{"compound": "IGZO", "space_group": "No. 10", "system": "Hf_Ga center, Ga and Zn ordered in rows, charge +1, atom: O with 1 Ga at 1.90 Å, 2 Zn at 2.04 Å and 1 Hf at 2.18 Å, 2.2 Å from the defect", "method": "PBEsol ΔSCF on r²SCAN geometries", "remark": "such values missed their lab check", "O 1s binding energy shift with respect to the corresponding site in the pristine bulk [eV]": 0.73, "O 1s BE shift referenced to the mean over O sites in the pristine host [eV]": 0.82}